Computed values

* S$_{4}$Se$_{2}$Zr$_{3}$ in No. 12: r2SCAN+D3(BJ) volume 24 A^3/atom
* TiVSi4 in Amm2, (010) surface, 5.2 Å film: DFT-PBEsol work function 4.6 eV
* InSe in No. 160, two-dimensional crystal, 2 layers: DFT (LDA) m$_{e}$* 0.14 m0
* B$_{2}$InMn$_{2}$ in No. 65: DFT-PBEsol average DOS within approximately ±0.2 eV of the Fermi level 0.728 states/eV per atom